Calculated properties

HSE06-D3(BJ)//r2SCAN+rVV10 gives the reaction Al* + 3 F* + 2 PMe3(g) → Al vacancy + AlF3(PMe3)2(g) at a top Al atom (originally bonded to 3 F and 3 O) on fluorinated (0001)-oriented alpha-phase Al₂O₃, fluorine areal density 10.2×10¹⁴ cm⁻² (reconstructed surface, 1.37 nm² cell) (remark: not checked against measurements; the starting site has a lower form; the surface has many rebuilt forms, and lower ones may exist) an overall reaction energy per atom removed of 2.24 eV. rev-vdW-DF2 with HSE06 band edges predicts that Pt on Al's site in CuAu-ordered GaAlAs2 (P-4m2) (an ordered alloy, with the pure elements as reservoirs) (remark: not checked against measurements) has a formation energy with the Fermi level at midgap of 2.31 eV and a thermodynamically stable charge state at E_F = E_VBM + E_g/2 of 0.00 e. HSE06 (relaxed in HSE06) predicts that self-trapped holes (a peroxide at charge +2) in amorphous In-Ga-Zn oxide (In:Ga:Zn = 2:3:1) (Fermi level at the conduction band minimum, against the perfect film) (remark: a learned potential made the glass; not checked against measurements, and a related check on crystals missed) has a standard deviation over sites at the top of the valence band of the formation energy (charge +2) of 0.43 eV and a standard deviation over sites at the top of the valence band of the formation energy (charge +1) of 0.31 eV. scalar-relativistic r2SCAN gives an isolated pair of neutral Ar and Au atoms (lowest electronic state found, spin-unrestricted) a ⟨S^2⟩ at 0.7 Å separation of 0.75, a ⟨S^2⟩ at 0.8 Å separation of 0.75, a ⟨S^2⟩ at 0.9 Å separation of 0.75, a ⟨S^2⟩ at 1 Å separation of 0.75, a ⟨S^2⟩ at 1.1 Å separation of 0.75 and a ⟨S^2⟩ at 1.2 Å separation of 0.76. r2SCAN+rVV10 predicts that an initially bare α-MoO₃(010) slab carrying 1.5 adsorbed HF per nm² (1.29 nm^2 surface supercell) (remark: the slab may be too thin) has an average Bader charge on added H atoms coordinated to 1 F of 0.75 e and an average H-F distance for added H with 1 bonded F neighbors of 0.944 angstrom. LDA on r2SCAN+rVV10 geometries predicts that an antipolar Pbca Hf₀.₅Zr₀.₅O₂ (100) slab in vacuum (6 cation layers) (Miller indices referred to a 10.0 × 5.2 × 5.1 Å cell, alternating Hf and Zr planes, under -3% biaxial strain, clean surfaces) (remark: not checked against measurements) has a ΔE_bulk of the parent crystal at the same strain vs. the strain-free m-phase (P21/c) of 62.4 meV per cation. r²SCAN gives Sc-substituted AlN in the layered hexagonal phase, kept flat, with Sc at 27.1% cation-site occupancy (in-plane cell vectors of the wurtzite phase's (0001) plane scaled by -1% biaxial strain, one special quasi-random Al₃₅Sc₁₃N₄₈ cell) (remark: not checked against measurements) a total energy relative to the wurtzite-structure film of 357.1 meV per formula unit. PBE0-D3(BJ)/SMD//B3LYP-D4 with no outer waters gives the stepwise complex formation [ScF₄(H₂O)₂]⁻ + F⁻ ⇌ [ScF₅(H₂O)]²⁻ + H₂O in water (remark: the same calculation in ωB97M-V/SMD missed its lab check; the method's mean absolute error on like measurements is 8.8 log units) a log stability constant (log₁₀ K) at 25 °C of 10.2. PBEsol on HSE06 geometries predicts that Ta incorporated on the Hf sublattice in monoclinic HfO₂ (P2₁/c) (charge 0, spin 1/2, about C1 symmetry, nucleus: Hf with 7 O at 2.04 to 2.24 Å, 3.42 Å from the atom with the most spin) has an integrated spin magnetization in the atom's Voronoi volume of 0.013 electrons. r2SCAN+rVV10//PBE0-D3(BJ) predicts that the gas-phase reaction AlCpI2 → AlCp + I2 (remark: not checked against measurements) has a heat of reaction, ΔH, at 298 K of 317.6 kJ mol⁻¹. DD-PBE0 gives molecular N₂ at an interstitial site in a-In-Ga-O (In:Ga atomic ratio 1:2) (void-adjacent site where it sits as molecular N₂ in charge state 0, neither N bonded to a metal, E_F at the CBM, relative to N₂ gas) (remark: a learned potential made the glass; not checked against measurements; without dispersion; one site in one model) an E_f (q = 0) of 1.49 eV. transition-state theory on PBE0-D3(BJ) predicts that the gas-phase reaction Y(iPr)3 → YH(iPr)2 + propene (remark: not checked against measurements; the saddle lies below the separated products) has a log10 of the high-pressure-limit unimolecular rate constant k∞ in s⁻¹ at 200 °C of 5.7, a log10 of the high-pressure-limit unimolecular rate constant k∞ in s⁻¹ at 300 °C of 7.0 and a log10 of the high-pressure-limit unimolecular rate constant k∞ in s⁻¹ at 400 °C of 7.8.